DFT results

Calculations on KLa2MnO5 (Immm) (spins 120° spiral) with LDA yield a magnetization M of 0.0 Bohr magnetons per atom. With HISS, we obtain for Au4AgIn (Cmmm) a calculated bandgap of 0.0 eV. With PET-OMat-S (machine-learned potential), we obtain for Mn2Co3Al (Cmmm) a heat of formation of -0.3 eV per atom. With r²SCAN, we obtain for CoMoSe4 (P2/c) a lowest zone-center optical phonon frequency (negative if imaginary) of 88.33 cm⁻¹.